Calculations on MoRuSn4 (space group P4/nbm) with r2SCAN meta-GGA yield a mean atomic volume of 20.2 Å³ per atom.

Calculations on Zr2Te3I (space group Pm) with r²SCAN+rVV10 yield a mean atomic volume of 31.3 Å³ per atom.

With r2SCAN meta-GGA, we obtain for Ba2ScPaO6 (space group #225) a ρ_calc of 6.85 g/cm^3, a decomposition energy (negative if stable) of -64 meV atom⁻¹ and a cohesive energy of the solid of 6.78 eV/atom.

With r²SCAN+rVV10, we obtain for As2PoTe2 (space group C2/m) a decomposition energy (negative if stable) of 24 meV atom⁻¹.